Calculated properties

Within SevenNet-0 (machine-learned potential), rhombohedral Al2NP (space group R3m, rhombohedral) is found to have a lowest optical-branch frequency at the BZ center (negative for an imaginary mode) of 153.3 1/cm.

Within PET-OMat-S (machine-learned potential), monoclinic AsGaIn2P2 (space group Cm, monoclinic) is found to have a lowest optical-branch frequency at the BZ center (negative for an imaginary mode) of 44.24 1/cm.